Computed values

DFT-HSE06 run on Zn4Se3Te (Amm2), V_Zn[0] center (next to 4 Se), calculated in a cell of 32 atoms finished: calculated largest E_g near the Fermi energy = 2.014 eV, calculated highest occupied to lowest unoccupied eigenvalue gap = 0.000 eV
DFT-HSE06 run on K2FeO6I (Fm-3m), neutral He interstitial, 40-atom cell (remark: not the ground state) finished: calculated largest E_g near the Fermi energy = 1.691 eV, calculated highest occupied to lowest unoccupied eigenvalue gap = 1.691 eV, total magnetization of the cell = 20 μ_B, highest spin magnetic moment among all atomic sites = 4.189 μ_B
DFT-HSE06 run on MgZnGa2Al2O8 (Imm2), neutral Ga-on-Al antisite, 28-atom cell finished: calculated largest E_g near the Fermi energy = 5.312 eV, calculated highest occupied to lowest unoccupied eigenvalue gap = 5.312 eV
B3LYP run on Ga8As7Sb (P3m1) finished: calculated largest E_g near the Fermi energy = 0.446 eV, calculated highest occupied to lowest unoccupied eigenvalue gap = 0.446 eV
optPBE-vdW run on Zn7S4Te3 (R3m), V_Zn[0] center (site 3 of 7), calculated in a cell of 42 atoms (remark: doubtful: the moment doesn't fit the electron count, so bands are partly filled on this k-mesh) finished: calculated largest E_g near the Fermi energy = 0.930 eV, calculated highest occupied to lowest unoccupied eigenvalue gap = 0.000 eV
DFT-HSE06 run on MgZn7S4Se4 (P1), Cu_Zn center (site 2 of 7), 1 out of 14 finished: calculated largest E_g near the Fermi energy = 1.884 eV, calculated highest occupied to lowest unoccupied eigenvalue gap = 0.000 eV, highest spin magnetic moment among all atomic sites = 0.300 μ_B
DFT (LDA) run on Cd8STe7 (Amm2), Br_Te center (site 4 of 4), 1 out of 14 finished: calculated largest E_g near the Fermi energy = 0.393 eV, calculated highest occupied to lowest unoccupied eigenvalue gap = 0.000 eV
r2SCANh run on cubic potassium bismuthide, Sb_Bi center, 1 out of 8 finished: calculated largest E_g near the Fermi energy = 1.122 eV, calculated highest occupied to lowest unoccupied eigenvalue gap = 1.122 eV
DSH run on TiGeO4 (Cmmm) finished: calculated largest E_g near the Fermi energy = 3.904 eV, calculated highest occupied to lowest unoccupied eigenvalue gap = 3.904 eV
DFT-HSE06 run on Cd3Zn2S4Te (C2), Au_Cd center (site 1 of 3), 1 out of 9 (remark: doubtful) finished: calculated largest E_g near the Fermi energy = 0.747 eV
RS-DDH run on Li2AgBiCl6 (R3), V_Cl[0] center (site 1 of 2), calculated in a cell of 30 atoms finished: calculated largest E_g near the Fermi energy = 2.498 eV, calculated highest occupied to lowest unoccupied eigenvalue gap = 2.498 eV, total magnetization of the cell = 1 μ_B, highest spin magnetic moment among all atomic sites = 0.371 μ_B
DFT-HSE06 run on lead germanate (Pb5Ge3O11) (P3), Sb_Pb center (site 7 of 9), 1 out of 15 finished: calculated largest E_g near the Fermi energy = 2.662 eV, calculated highest occupied to lowest unoccupied eigenvalue gap = 0.561 eV, total magnetization of the cell = 1 μ_B, highest spin magnetic moment among all atomic sites = 0.061 μ_B; vs measured: undoped Pb5Ge3O11 (P3): band gap 3.2 eV (single crystal, approximate)
DFT-r2SCAN run on Bi3NbO7 (C2221) finished: calculated largest E_g near the Fermi energy = 2.344 eV, calculated highest occupied to lowest unoccupied eigenvalue gap = 2.344 eV
DFT-HSE06 run on scandium(III) telluride (Sc2Te3) (C2/m), V_Te[0] center (site 2 of 2), calculated in a cell of 30 atoms finished: calculated largest E_g near the Fermi energy = 0.955 eV
r2SCAN+rVV10 run on manganese tetrachloride (MnCl4) (P2/c) finished: calculated largest E_g near the Fermi energy = 1.083 eV, calculated highest occupied to lowest unoccupied eigenvalue gap = 1.083 eV
DFT-HSE06 run on In2GaAlP4 (Amm2) finished: calculated largest E_g near the Fermi energy = 1.933 eV, calculated highest occupied to lowest unoccupied eigenvalue gap = 1.933 eV; vs measured: Al0.25Ga0.25In0.5P (alloy, F-43m): band gap 2.25 eV (disordered alloy, at direct-indirect crossover composition)